Computed values

[ωB97X-D3(BJ)] gaseous As2H4⁻, doublet, anion of: diarsane: Hirshfeld charge on each AsH2 group = -0.50 e, spin population of each AsH2 moiety from Hirshfeld analysis = 0.50